{"formula": "gas-phase ligand exchange PtH(CH3)2Cp + SiH4 → PtH2(CH3)Cp + SiH3CH3", "xc": "ωB97X-D3(BJ)", "Pt-H distance (new bond, first product) [Å]": 1.54, "Pt-H Mayer BO (bond formed, product 1)": 0.88, "first product's Hirshfeld charge on platinum [e]": 0.34, "length of the newly formed Si–C bond in the second product [Å]": 1.87, "Mayer bond order of the new Si-C bond in the second product": 1.10, "Hirshfeld charge on Si in the second product [e]": 0.31}